First-principles data

Compound  Symmetry  Case  Functional  Remark  Result
gaseous MoCp(allyl)(CO)⁺  -  doublet, cation of: (allyl)(carbonyl)(cyclopentadienyl)molybdenum  ωB97X-D3(BJ)  -  center-to-ligand d_min(Mo–C) 2.061 Å; largest Mo–C separation between centre and ligand 2.354 Å; C–Mo–Cp bond angle 109 °; C-Mo-allyl angle 110 degrees; Cp-Mo-allyl angle 137 degrees
CF2 adsorbed on bare amorphous InGaZnO4  -  coverage 0.86 per nm², intact  r2SCAN+rVV10  one small patch, and a learned potential made the glass; at best metastable, as a reacted form is lower in r2SCAN+rVV10; a bond of the surface opens  E_def,surf 2.48 eV; adsorbate distortion energy 0.25 eV; interaction energy (E_int) of the distorted fragments, adsorbate and surface -5.73 eV; Ec^nl contribution to E_ads -0.15 eV; ZPE change on adsorption 0.11 eV; maximum harmonic frequency of the adsorbate 1136 cm-1
clean Mo(110)  -  surface Mo atom (bonded to H and 10 Mo, and to C of the adsorbate; level with the adsorbate-free surface's top heavy atom; one of 3 alike) beside intact adsorbed Mo(C6H6)2, surface coverage 0.89 nm⁻²  PBEsol ΔSCF on r2SCAN+rVV10 geometries  its lab check passed, but had no case like this; partly dissociated, with a bond stretched by over 18%; at best metastable, as a reacted form is lower  Mo 3d5/2 core-level binding energy (CLBE, Fermi-level reference, aligned to one measured peak) 227.69 eV; XPS chemical shift of Mo 3d5/2 from the substrate component -0.21 eV
pyrite-type PtBi2  Pa-3  r2SCAN structure  r2SCAN with spin–orbit coupling  without dispersion, so weakly bound layers or chains may lie too far apart  average Fermi velocity 5.23 ×10⁵ m/s
gas-phase dissociation Ir(acac)3⁺ → Ir(acac)2 + acac⁺ (rearranged)  -  acac: acetylacetonato  ωB97M-V//ωB97X-D3(BJ)  not checked against measurements  fragmentation energy at 0 K 4.83 eV
a-In–Ga–Zn–O with cation ratio In:Ga:Zn = 3:2:1  -  O atom (bonded to 2 In and 1 Zn at 2.01 to 2.10 Å), pristine, quenched model 2  HSE06 on r2SCAN geometries  such values missed their lab check; a learned potential made the glass  ¹⁷O quadrupole coupling constant (C_Q) 4.33 MHz
CaF2  Fm-3m  fluorine vacancy (V_{F}), net charge -1 e  r2SCAN  leaves out electrons in basins with no nucleus  average Bader charge of 4 Ca atoms 2.3 Å from the defect center 1.54 e; average Bader charge of 6 F atoms 2.8 Å from the defect center -0.87 e; average Bader charge of 6 F atoms 3.9 Å from the defect center -0.85 e
clean (100) surface of TiN  -  WCl5 adsorbed on a full inhibitor layer of butanethiol (bound by BuSH → C4H9S* + ½ H2; 5.6 per nm²), less one molecule per cell,, 1.78 nm² surface unit cell  transition-state theory on rev-vdW-DF2//r2SCAN+rVV10  not checked against measurements; its electronic state is in doubt; the reference layer relaxed to a lower form; with estimated vibrations  activation energy for molecular desorption from the Arrhenius equation at 400 °C 0.55 eV; common logarithm of k_des in s⁻¹ for the molecularly adsorbed species leaving intact at 250 °C 11.6; common logarithm of k_des in s⁻¹ for the molecularly adsorbed species leaving intact at 400 °C 12.9
O interstitial in amorphous In-Ga-Zn-O (In:Ga:Zn = 1:3:6)  -  site that forms a peroxide in charge state 0, with O–Zn bond lengths of 1.96 and 1.98 Å for one O and 2.01 and 2.07 Å for the other, EF at the CBM, referenced to ½O2  HSE06  a learned potential made the glass; not checked against measurements, and a related check on crystals missed; one site in one model; includes a lasting rearrangement of the glass  defect formation energy E^f[X^q] for q = 0 0.81 eV
SiGe (F-43m) with Sb on 6.25% of the Si sites (1.5×10²¹ cm⁻³)  -  ordered alloy, periodic array of neutral dopants, at the undoped r2SCAN lattice, no spin-orbit coupling  HSE06 on r2SCAN geometries  this method missed its lab check; the sampled k-points may miss some valleys  Fermi energy EF above the valence-band maximum (VBM) 1.392 eV; conduction-electron optical mass m_opt 0.375 m_e; ωp (unscreened) 2.32 eV
reaction WF2(OH)(g) + e⁻ → WF(OH)⁺(g) + F(g) + 2e⁻  -  -  CCSD(T)//ωB97X-D3(BJ)  not checked against measurements; a ground state's spin is unsure  thermodynamic energy threshold E_thr at 0 K 12.92 eV
NiAs-type BiNi  P63/mmc  r2SCAN-relaxed structure  LAK + Boltzmann transport with a constant relaxation time  the same calculation in r2SCAN missed its lab check on Hall coefficients for a constant mean free path  normal Hall coefficient at 295 K (low field along a, negative for n-type conduction) -0.492 ×10⁻¹⁰ m³/C; initial slope dρ_H/dB of the ordinary Hall resistivity at 295 K for B ∥ c (negative if electron-like) -1.59 ×10⁻¹⁰ m³/C; ordinary RH at 295 K (low-field limit, directional average, negative if electron-like) -0.857 ×10⁻¹⁰ m³/C
bare W(110)  -  reaction Mo(cht)(CO)3 → C10H7MoO3* + H* (by C-H scission; Mo(cht)(CO)3 = tricarbonyl(cycloheptatriene)molybdenum) at a full inhibitor layer of trimethoxy(propyl)silane (bound by Si(nPr)(OMe)3 → SiC5H13O2* + CH2O* + ½ H2; 2.0 per nm²), less one molecule per cell,, 1.48 nm² cell, gas at 10 Pa  transition-state theory on optB88-vdW//r2SCAN+rVV10  not checked against measurements; assumes that the H is carried off; the reference layer relaxed to a lower form; with estimated vibrations  log10 of the net turnover frequency in s⁻¹ at 150 °C, neglecting competing reactions -3.6; log10 of the net turnover frequency in s⁻¹ at 250 °C, neglecting competing reactions -0.4; log10 of the net turnover frequency in s⁻¹ at 350 °C, neglecting competing reactions 1.8
Ag  Fm-3m  substitutional aluminum atom (Al_{Ag})  PBEsol + defect scattering theory  -  residual resistivity increase per at.% of defects, dilute limit 1.78 μΩ cm per at.%
β-Si3N4  P63/m  carbon-carbon pair (C_{Si}–C_{N}), charge +2, spin 1/2, on the N site with 3 Si at a mean 1.73 Å, about Cs symmetry, nucleus: Si with 4 N at 1.71 to 1.74 Å, 2.78 Å from the atom with the most spin, mean of 2 alike  HSE06  the isotropic part lacks core polarization  ²⁹Si principal hyperfine coupling constant (smallest in magnitude) -64.1 MHz; ²⁹Si hyperfine parameter A2 (principal values ordered by magnitude) -64.4 MHz; largest-magnitude principal component of A(²⁹Si) -79.3 MHz
gaseous RhI3  -  name: rhodium triiodide  ωB97X-D3(BJ)  a ground state's spin is unsure  zero point energy (ZPE) 0.061 eV
clean Pt(111)  -  reaction Hf(NEtMe)4 → C12H31HfN4* + H* (by C-H scission; Hf(NEtMe)4 = tetrakis(ethylmethylamido)hafnium), 1.07 nm² surface unit cell  r2SCAN+rVV10  not checked against measurements; its electronic state is in doubt  energy of the adsorbed products relative to the separated reactants, with surface annealing -4.30 eV
zincblende GeSi  F-43m  manganese substitutional on silicon (Mn_{Si}), ordered host lattice, charge-neutral defect with 3 unpaired electron spins, N_defect = 1 x 10^20 cm^-3  HSE06 (partly with r2SCAN force constants) + T-matrix and Boltzmann transport  the same calculation in r2SCAN missed its lab check; leaves out scattering by the defect's spin or reorientation; rough, as its electronic state depends on the k-points; the real, disordered material conducts heat much less well  κ_lat at 300 K with boundary scattering (L = 20 nm) 6.99 W/m-K; κ_lat at 300 K with boundary scattering (L = 100 nm) 12.5 W/m-K; κ_lat at 300 K with boundary scattering (L = 1000 nm) 18.6 W/m-K
the reaction Al(CH3)2* → Al(CH3)* + CH3* on Ru(10-15)  -  -  harmonic transition-state theory on r2SCAN+rVV10//rev-vdW-DF2  the same calculation in rev-vdW-DF2 missed its lab check on barriers  log₁₀ of the forward rate constant kf (s⁻¹) at 200 °C 12.4; log₁₀ of the forward rate constant kf (s⁻¹) at 300 °C 12.5; log₁₀ of the forward rate constant kf (s⁻¹) at 400 °C 12.5; base-10 logarithm of the per-site reverse rate constant in s⁻¹ at 300 °C and unit coverages 7.6
SnLuLi  P63mc  r2SCAN-relaxed structure  PBEsol + Boltzmann transport with a constant mean free path  the same calculation in r2SCAN missed its lab check; a component's sign depends on the scattering that is assumed  normal Hall coefficient at 295 K (low field along a, negative for n-type conduction) -1.14 ×10⁻¹⁰ m³/C; initial slope dρ_H/dB of the ordinary Hall resistivity at 295 K for B ∥ c (negative if electron-like) 4.75 ×10⁻¹⁰ m³/C; ordinary RH at 295 K (low-field limit, directional average, negative if electron-like) 0.820 ×10⁻¹⁰ m³/C
hydroxylated hexagonal La2O3(0001), with 10.0 OH per nm²  -  band of the bend of OH bonded to two La (mixed with the bend of OH bonded to three La; the lower in wavenumber of 2 such; one mode per cell), 1.2 nm² cell  rev-vdW-DF2  such values missed their lab check in r2SCAN+rVV10; one of several forms of this termination  wave number (harmonic) 456 cm-1
hydroxylated monoclinic HfO2(-111), with 2.3 terminal OH and 2.3 bridging OH per nm²  -  C atom (in C3H7Cl2Si; bonded to 2 H and 2 C) of the adsorbed product of the step O-H* + Si(nPr)Cl3 → O-Si(nPr)Cl2* + HCl, coverage 0.76 per nm²  PBEsol ΔSCF on r2SCAN+rVV10 geometries  not checked against measurements; the product may have lower forms  core-level C 1s binding-energy shift (relative to C bonded to 2 H and 2 C in gaseous Si(nPr)Cl3) -1.70 eV
amorphous InGaO_x (In/Ga = 1/1)  -  O atom (bonded to 1 In and 2 Ga; 3.34 Å from the defect) at interstitial H (charge -1; as a hydroxyl; nearest metals Ga at 2.3 Å, In at 2.5 Å, In at 2.8 Å, In at 3.1 Å and In at 3.4 Å)  r2SCAN  such values missed their lab check; a learned potential made the glass; metals trap two of the electrons, and in HSE06 such forms are almost never as stable as charge +1; includes a lasting rearrangement of the glass  ¹⁷O quadrupole coupling constant (C_Q) 5.94 MHz; η (EFG) 0.23
monoclinic Hf0.5Zr0.5O2, space group P21/c, with Ce substituted on 6.25% of the cation sublattice  -  in-plane lattice fixed to the polar phase's (001) plane at 0% biaxial strain, most stable orientation of this phase, one Hf15Zr15Ce2O64 special quasirandom structure  r2SCAN  not checked against measurements  ΔE relative to the polar Pca2_1 film -33.4 meV per formula unit